| compound | space group | case | method | result |
|---|---|---|---|---|
| Co2Si | #225 | under biaxial strain of -1% in the (001) plane | PBEsol+DMFT | largest long-lived d-shell local moment in the paramagnetic state 0.263 Bohr magnetons; maximum instantaneous local moment of a d shell 1.383 Bohr magnetons; quasiparticle mass renormalisation 1.542 |
| Nb2Ni4Al3Ge3 | #139 | - | PBEsol+DMFT | largest long-lived d-shell local moment in the paramagnetic state 0.079 Bohr magnetons; maximum instantaneous local moment of a d shell 1.692 Bohr magnetons; quasiparticle mass renormalisation 1.103 |
| Y6CrIn2N3 | #12 | - | PBEsol+DMFT | largest long-lived d-shell local moment in the paramagnetic state 4.638 Bohr magnetons; maximum instantaneous local moment of a d shell 4.684 Bohr magnetons |
| TiSe | #123 | - | PBEsol+DMFT | largest long-lived d-shell local moment in the paramagnetic state 0.105 Bohr magnetons; maximum instantaneous local moment of a d shell 1.546 Bohr magnetons; quasiparticle mass renormalisation 1.251 |
| FeNiCu2 | #99 | - | PBEsol+DMFT | largest long-lived d-shell local moment in the paramagnetic state 2.211 Bohr magnetons; maximum instantaneous local moment of a d shell 2.556 Bohr magnetons |
| Ni4Ag | R-3m | - | PBEsol+DMFT | largest long-lived d-shell local moment in the paramagnetic state 0.357 Bohr magnetons; maximum instantaneous local moment of a d shell 1.044 Bohr magnetons; quasiparticle mass renormalisation 2.499 |
| L12 PtPd3 | #221 | - | PBEsol+DMFT | largest long-lived d-shell local moment in the paramagnetic state 0.095 Bohr magnetons; maximum instantaneous local moment of a d shell 0.747 Bohr magnetons; quasiparticle mass renormalisation 1.125 |
| HfRu3N4 | Pm-3m | - | PBEsol+DMFT | largest long-lived d-shell local moment in the paramagnetic state 0.474 Bohr magnetons; maximum instantaneous local moment of a d shell 1.485 Bohr magnetons; quasiparticle mass renormalisation 1.534 |
| MoP2 | #12 | under biaxial strain of -3% in the (001) plane | PBEsol+DMFT | largest long-lived d-shell local moment in the paramagnetic state 0.051 Bohr magnetons; maximum instantaneous local moment of a d shell 1.704 Bohr magnetons; quasiparticle mass renormalisation 1.059 |
| AuNiIn | #216 | - | PBEsol+DMFT | largest long-lived d-shell local moment in the paramagnetic state 0.314 Bohr magnetons; maximum instantaneous local moment of a d shell 1.008 Bohr magnetons; quasiparticle mass renormalisation 1.952 |
| NbAl2 | P6/mmm | - | PBEsol+DMFT | largest long-lived d-shell local moment in the paramagnetic state 0.167 Bohr magnetons; maximum instantaneous local moment of a d shell 1.767 Bohr magnetons; quasiparticle mass renormalisation 1.132 |
| RhPSe | #198 | - | PBEsol+DMFT | largest long-lived d-shell local moment in the paramagnetic state 0.000 Bohr magnetons; maximum instantaneous local moment of a d shell 1.175 Bohr magnetons |